Simulation summary

* one extra Ni atom in porous carbon-doped silicon oxide (SiCOH) with two methyl groups for each three Si, mean over cells' lowest sites: PBEsol on r2SCAN geometries (remark: not checked against measurements; the glass is a bond-switching model) transition level above valence band (+2/+1) 0.38 eV, transition level above valence band (+1/0) 2.60 eV
* 3R-molybdenum disulfide, boron at the sulfur position, on the 3a site with 3 Mo neighbours at a mean 2.40 Å: DD-RSH-CAM + a hydrogenic model with r2SCAN's band mass transition level above valence band (0/-1) 0.08 eV, transition level below conduction band (0/-1) 1.24 eV
* baddeleyite-type hafnium oxide, defect pair of a hafnium vacancy and tungsten at the hafnium position, net spin 0 μB at charge 0 and 1 μB at charge -1: DFT-r2SCAN (remark: one charge is never the lowest (negative U); this method missed its lab check) transition level above valence band (0/-1) 0.59 eV, transition level below conduction band (0/-1) 4.00 eV
* β-gallium oxide (C2/m, monoclinic), cadmium at the gallium position, in its lowest form at each charge: DFT-r2SCAN (remark: not checked against measurements) transition level above valence band (0/-1) 0.48 eV, pressure coefficient of the transition level's height above the valence band (0/-1) 12 meV/GPa, pressure coefficient of the transition level's depth below the conduction band (0/-1) 33 meV/GPa
* zinc-blende CdS (F-43m), Gd on Cd's site: HSE06 + a hydrogenic model with r2SCAN's band mass (remark: this method missed its lab check; 4f levels left out) transition level above valence band (+1/0) 2.08 eV, transition level below conduction band (+1/0) 0.03 eV
* zircon-type ZrSiO$_{4}$, silicon vacancy, net spin 2 μB at charge 0 and 1 μB at charge -1: DD-r2SCAN (remark: the same atoms are lower as another defect) transition level above valence band (0/-1) 2.93 eV, transition level below conduction band (0/-1) 4.75 eV
* α-quartz silica, defect pair of zirconium at the silicon position and zirconium at the silicon position, net spin 0 μB at charge 0 and 1 μB at charge -1, in a metastable form at charge 0: DFT-HSE06 (remark: the same atoms are lower as another defect; the pair isn't bound at some charges) transition level above valence band (0/-1) 6.90 eV, transition level below conduction band (0/-1) 0.92 eV
* cubic zinc telluride, vanadium at the zinc position: DD-RSH-CAM (remark: spin-orbit coupling matters here, and is left out; less sure for a partly filled d or f shell; a charge may not be stable; this method missed its lab check) transition level above valence band (0/-1) 2.77 eV, transition level below conduction band (0/-1) 0.04 eV